First-principles data

When Mo substituting for Mn in Heusler Co2MnGa (space group Fm-3m) (1 in 8) is calculated with r2SCAN, the length of lattice vector a is 5.703 angstrom, the mean dopant–neighbour distance over the 8 closest atoms is 2.458 angstrom and the ΔV/V (per-atom volumes) is 1.361 %.
We ran PBEsol on a (100) surface slab of CaRuSn (~9 Å thick, indexed on the ordered crystal's axes) and found that its length of lattice vector a is 4.508 angstrom, its unit cell dimension b is 6.824 angstrom, its mean nearest-neighbor separation is 2.712 angstrom and its z_max − z_min of the atomic positions is 6.848 angstrom.
We ran r2SCAN on Ba4SbBiO (space group I4mm, No. 107) and found that its length of lattice vector a is 5.267 angstrom and its unit-cell edge length c is 18.86 angstrom.
We ran r2SCAN on zirconium at the strontium position in SrPdSn3 (space group I4mm, No. 107) (sublattice concentration 1/5) and found that its length of lattice vector a is 4.816 angstrom, its unit-cell edge length c is 11.29 angstrom, its mean dopant–neighbour distance over the 17 closest atoms is 3.762 angstrom and its ΔV/V (per-atom volumes) is -0.639 %.
When potassium at the strontium position (3-fold site) in Sr7H12Cl2 (space group P-6, No. 174) (sublattice concentration 1/14) is calculated with r2SCAN, the length of lattice vector a is 9.996 angstrom, the unit-cell edge length c is 3.954 angstrom, the mean dopant–neighbour distance over the 3 closest atoms is 2.533 angstrom and the ΔV/V (per-atom volumes) is 1.091 %.
We ran r2SCAN on FeB2O4 (space group C2/c, No. 15) (remark: not the ground state) and found that its length of lattice vector a is 9.654 angstrom, its unit cell dimension b is 5.526 angstrom and its unit-cell edge length c is 4.408 angstrom.
When Ni substituting for Ti in MgTi2O4 (space group Fd-3m) (25% Ni) is calculated with r2SCAN, the length of lattice vector a is 8.441 angstrom and the mean dopant–neighbour distance over the 6 closest atoms is 2.077 angstrom.
We ran r2SCAN on Hf5Te8 (space group C2/m, No. 12) and found that its length of lattice vector a is 13.31 angstrom, its unit cell dimension b is 8.093 angstrom and its unit-cell edge length c is 9.604 angstrom.
When TaMo3S7Te (space group P3m1) is calculated with r²SCAN+D3(BJ), the length of lattice vector a is 3.251 angstrom and the unit-cell edge length c is 24.91 angstrom.
We ran HSE06 on mercury at the cadmium position in CsCdBr3 (space group P6_3/mmc, No. 194) (sublattice concentration 1/12) and found that its length of lattice vector a is 7.845 angstrom, its unit-cell edge length c is 6.861 angstrom, its mean dopant–neighbour distance over the 6 closest atoms is 2.825 angstrom and its ΔV/V (per-atom volumes) is 0.163 %.
We ran r2SCAN on In substituting for Cd (site 5 of 5) in Cd5Zn5S8Te2 (space group P1) (1 in 10) and found that its length of lattice vector a is 4.104 angstrom, its unit cell dimension b is 8.193 angstrom, its unit-cell edge length c is 14.72 angstrom, its mean dopant–neighbour distance over the 4 closest atoms is 2.588 angstrom and its ΔV/V (per-atom volumes) is 0.801 %.
When bismuth at the silicon position in Cu2CdSiSe2Te2 (space group C2, No. 5) (sublattice concentration 1/5) is calculated with r2SCAN, the length of lattice vector a is 8.448 angstrom, the unit cell dimension b is 11.56 angstrom, the unit-cell edge length c is 5.977 angstrom, the mean dopant–neighbour distance over the 4 closest atoms is 2.848 angstrom and the ΔV/V (per-atom volumes) is 2.809 %.
When Nb3Si2 (space group P4/mbm, No. 127) is calculated with r2SCAN, the length of lattice vector a is 6.730 angstrom and the unit-cell edge length c is 3.506 angstrom.
We ran PBEsol on NpAl3 (space group Pm-3m) (remark: not the ground state) and found that its length of lattice vector a is 4.212 angstrom. In experiments on it, a = 4.262 Å.
When MoRu3Si2 (space group P4/mmm, No. 123) is calculated with r2SCAN, the length of lattice vector a is 2.872 angstrom, the unit-cell edge length c is 9.498 angstrom, the ρ is 9.654 g/cc, the mean nearest-neighbor separation is 2.520 angstrom and the closest atom–atom distance is 2.461 angstrom.
We ran r2SCAN on Ga substituting for As in Y4AsTe3 (space group Cmmm) (1 in 4) and found that its length of lattice vector a is 8.717 angstrom, its unit cell dimension b is 12.22 angstrom, its unit-cell edge length c is 4.271 angstrom, its mean dopant–neighbour distance over the 6 closest atoms is 2.860 angstrom and its ΔV/V (per-atom volumes) is 0.459 %.
When lutetium at the uranium position in USi3 (space group Pm-3m, No. 221) (sublattice concentration 1/8) is calculated with r2SCAN, the length of lattice vector a is 4.008 angstrom, the mean dopant–neighbour distance over the 12 closest atoms is 2.829 angstrom and the ΔV/V (per-atom volumes) is 0.050 %.
We ran PBEsol on Mg3RhPt2In3 (space group P-62m, No. 189) and found that its length of lattice vector a is 7.682 angstrom, its unit-cell edge length c is 3.154 angstrom, its ρ is 9.379 g/cc, its mean nearest-neighbor separation is 2.766 angstrom and its closest atom–atom distance is 2.692 angstrom.
We ran PBEsol on ordered Hg0.5Zn0.5Se (space group I-42d, No. 122) and found that its length of lattice vector a is 5.907 angstrom, its unit-cell edge length c is 11.66 angstrom, its ρ is 6.920 g/cc, its mean nearest-neighbor separation is 2.499 angstrom and its average distance between Zn and its 4 nearest neighbours is 2.447 angstrom.
When Ba3Ga4Si2 (space group C2/m, No. 12) is calculated with r2SCAN, the length of lattice vector a is 12.69 angstrom, the unit cell dimension b is 4.307 angstrom and the unit-cell edge length c is 9.044 angstrom.
We ran r2SCAN on Ca2Pt4GaSi3 (space group P-4m2, No. 115) and found that its length of lattice vector a is 4.176 angstrom and its unit-cell edge length c is 10.12 angstrom.
When zinc at the aluminum position (15-fold site) in Nb3CrAl2C2 (space group P3m1, No. 156) (sublattice concentration 1/8) is calculated with r2SCAN, the length of lattice vector a is 3.057 angstrom, the unit-cell edge length c is 13.53 angstrom, the mean dopant–neighbour distance over the 15 closest atoms is 3.019 angstrom and the ΔV/V (per-atom volumes) is -0.041 %.
When platinum at the zinc position in orthorhombic ZnSiN2 (space group Pna2_1, No. 33) (sublattice concentration 1/8) is calculated with HSE06, the length of lattice vector a is 5.233 angstrom, the unit cell dimension b is 6.350 angstrom, the unit-cell edge length c is 5.028 angstrom, the mean dopant–neighbour distance over the 4 closest atoms is 2.173 angstrom and the ΔV/V (per-atom volumes) is 1.408 %.
When chlorine at the oxygen position in GdVO4 (space group I4_1/amd, No. 141) (sublattice concentration 1/24) is calculated with PBEsol, the length of lattice vector a is 7.241 angstrom, the unit-cell edge length c is 6.355 angstrom, the mean shortest interatomic distance from the doping site is 2.181 angstrom and the ΔV/V (per-atom volumes) is 2.512 %.